Simulation summary

| compound | functional | remark | molybdenum-phosphorus distance in the activated complex (bond being broken) [Å] | ν‡ (magnitude of the imaginary frequency, fixed slab) [cm-1] | Q<sub>ads</sub>^TS (Bader, net) [e] | ΔE<sub>ZPE</sub>‡ for the forward reaction [eV] |
|---|---|---|---|---|---|---|
| Mo(NH<sub>3</sub>)P(PF<sub>3</sub>)<sub>3</sub>(ad) → Mo(NH<sub>3</sub>)(PF<sub>3</sub>)<sub>3</sub>(ad) + P(ad) on β-Mo<sub>2</sub>N(001) (Mo/N-terminated) | rev-vdW-DF2 | the barrier may be too low, as DFT didn't follow the whole path | 3.59 | 19 | -1.25 | -0.02 |